First-principles data

According to DFT-PBEsol, the (101) surface of FeRh3Al2 (space group P4/mmm) (11.2 Å film) has a work function of 4.2 eV.

According to HSE12s+SOC, the (100) surface of WMoCr (space group P4/nmm, No. 129) (film 9.1 angstroms in thickness) has a work function of 3.9 eV.

At the DFT-r2SCAN level, the (100) surface of Ti2Co (space group I4/mmm, No. 139) (film 11.8 angstroms in thickness) (remark: doubtful) shows a work function of 3.6 eV.

According to SCAN+rVV10, the (100) surface of Nb2WTiO8 (space group Cmmm, No. 65) (film 10.2 angstroms in thickness) has a work function of 4.0 eV.

At the DFT-r2SCAN level, the (11-20) surface of Pt3Ni5 (space group R3m, No. 160) (film 6.6 angstroms in thickness) shows a work function of 4.8 eV.

According to DFT-r2SCAN, the (110) surface of Mg2RhAu (space group P4/mmm) (6.9 Å film) has a work function of 4.2 eV.

At the r2SCAN+D3(BJ) level, the (100) surface of NbPd2 (space group I4/mmm, No. 139) (film 5.0 angstroms in thickness) shows a work function of 4.3 eV.

At the MS-PBEl level, the (010) surface of Sc3As2S (space group Immm) (5.3 Å film) (remark: doubtful) shows a work function of 3.3 eV.

At the DFT-r2SCAN level, the (110) surface of IrCoCuAl (space group F-43m) (8.2 Å film) shows a work function of 4.8 eV.

At the SOGGA level, the (100) surface of Sc2Ni2Si (space group Immm, No. 71) (film 5.8 angstroms in thickness) shows a work function of 4.0 eV.

According to DFT-HSE06, the (100) surface of LaVNiP2 (space group I-4m2, No. 119) (film 5.7 angstroms in thickness) has a work function of 3.9 eV.

According to DFT-HSE06, the (101) surface of Hf4NiAl (space group P4/mcc, No. 124) (film 8.1 angstroms in thickness) has a work function of 3.7 eV.